{"formula": "Ga3NP2", "sg": "Imm2", "case": "As substituting for P, 1 in every 10 substituted", "xc": "r2SCAN+D3(BJ)-ATM", "calculated max. energy gap near E_F [eV]": 0.611, "calculated gap between the highest occupied and lowest unoccupied levels [eV]": 0.611}
{"formula": "SrCaPd2P2", "sg": "Pmm2", "xc": "HSE06", "remark": "doubtful: the cell and its end members may not have kept one structure", "mixing energy relative to CaPdP and SrPdP in the Pmc21 structure [meV/atom]": 31.9}
{"formula": "Mn3FeCoGe3", "sg": "P6322", "xc": "PBEsol", "E_form [eV atom⁻¹]": -0.12}
{"formula": "CsIO3", "sg": "Pmn21", "xc": "PBEsol", "remark": "doubtful: two programs disagree under PBEsol", "E_form [eV atom⁻¹]": -1.13, "observed": "CsIO3 (phase not stated): formation enthalpy -526.3 kJ/mol (298 K)"}
{"formula": "CuIn5S4Se4", "sg": "P-42m", "case": "neutral antisite S on the Se sublattice, supercell size: 28 atoms, reference: pure elements", "xc": "HSE06", "remark": "doubtful: it includes the strain energy of another functional's geometry", "E_f [eV]": -0.05}
{"formula": "(11-20) BaPt2In surface", "sg": "P63/mmc", "case": "11.6 Å thick layer", "xc": "r²SCAN", "specific surface energy [J m⁻²]": 0.88}
{"formula": "CsCl-type MnPd", "case": "Sn substituting for Pd, 1 in every 16 substituted", "xc": "PET-OMat-S (machine-learned potential)", "remark": "not the ground state", "substitution energy [eV]": 0.99}
{"formula": "Mg2YPd3", "sg": "P4/mmm", "case": "La substituting for Y, 1 in every 4 substituted", "xc": "r2SCAN+D3(BJ)-ATM+SOC", "substitution energy [eV]": 0.63}
{"formula": "MgRh2Zn3Si2", "sg": "P3m1", "case": "neutral vacancy on the Zn sublattice (next to 4 Rh, 3 Si and 4 Zn), supercell size: 32 atoms", "xc": "TPSS", "density of states within about 0.4 eV of the Fermi energy [states/eV per atom]": 0.322}
{"formula": "(1 0 1) Ti5GeSb2 surface", "sg": "I4/mcm", "case": "4.6 Å thick layer", "xc": "HSE06", "WF [eV]": 4.30}
{"formula": "Sr5Ta3SbO15", "sg": "P3m1", "xc": "r²SCAN", "direction-averaged hole mass m_h (harmonic mean) [m_0]": 1.674}
{"formula": "(11-20) Cu6InSn surface", "sg": "P-6m2", "case": "13.6 Å thick layer", "xc": "HSE06", "remark": "doubtful: it includes the strain energy of another functional's geometry", "specific surface energy [J m⁻²]": 1.10}
{"formula": "CoAu2Cu3Sn6", "sg": "P3m1", "case": "neutral vacancy on the Au sublattice (next to 1 Co, 1 Cu and 6 Sn), supercell size: 36 atoms", "xc": "r²SCAN", "density of states within about 0.4 eV of the Fermi energy [states/eV per atom]": 0.431}
{"formula": "Sb4TeSe3Br4", "sg": "P3m1", "xc": "HSE06+D3", "V/N [Å³/atom]": 31.3}
{"formula": "Zr2TiSnO8", "sg": "C222", "xc": "RPA@r2SCAN", "E_form [eV atom⁻¹]": -3.04}
{"formula": "InGaAsSb", "sg": "Pmn21", "case": "neutral Ga vacancy, 32-atom cell", "xc": "BEEF-vdW", "calculated gap between the highest occupied and lowest unoccupied levels [eV]": 0.000}
{"formula": "TaSSe", "case": "Cl substituting for S in a sheet, 1 in every 12 substituted", "xc": "PBEsol", "calculated gap between the highest occupied and lowest unoccupied levels [eV]": 0.000}
{"formula": "Hf6RuGa2", "sg": "P-62m", "case": "Ge substituting for Ga, 1 in every 6 substituted", "xc": "HSE06", "density of states within about 0.4 eV of the Fermi energy [states/eV per atom]": 0.694}
{"formula": "(11-20) Si4CGe3 surface", "sg": "P3m1", "case": "3.7 Å thick layer", "xc": "r2SCAN+rVV10", "calculated smallest valence-to-conduction band gap at the same k-point [eV]": 0.837}
{"formula": "(1 1 0) V4Cr5 surface", "sg": "I4/mmm", "case": "12.2 Å thick layer", "xc": "LDA", "WF [eV]": 5.08}
{"formula": "Hf2CuGa2", "sg": "P4/mbm", "case": "(100) surface, 6.3 Å film", "xc": "BEEF-vdW", "calculated band-gap energy [eV]": 0.00}
{"formula": "BaRuRhP2", "sg": "I-4m2", "case": "neutral interstitial B atom, supercell size: 25 atoms", "xc": "HSE06", "density of states within about 0.4 eV of the Fermi energy [states/eV per atom]": 0.243}
{"formula": "SrPd2AsP3", "sg": "Imm2", "xc": "MACE-MPA-0 (machine-learned potential)", "V/N [Å³/atom]": 21.0}
{"formula": "(0 1 0) Cd3Zn2S3Te2 surface", "sg": "Cm", "case": "6.3 Å thick layer", "xc": "vdW-DF2", "electron affinity χ [eV]": 4.40}